Computed values

Calculations on a Zn atom (bonded to 4 O; 3.75 Å from the defect) at interstitial H (charge +1; as a hydroxyl; nearest metals Zn at 2.5 Å, Zn at 2.5 Å, In at 2.7 Å, Ga at 3.0 Å and Ga at 3.0 Å) in melt-quenched amorphous InGaZnO4 (quench rate 270 K/ps) with r²SCAN (remark: such values missed their lab check; a learned potential made the glass; the sign means little, as η is near 1) yield a ⁶⁷Zn quadrupole coupling constant (C_Q) of -10.5 MHz and a quadrupolar asymmetry of 0.95.